Computed values

Within optB88-vdW, tetragonal Al₂Ni₉Nb [#123] (-1.5% axial strain in the [100] direction) (remark: doubtful) is found to have a mean density of states in a window of roughly ±0.4 eV centred on EF of 0.528 states/eV per atom.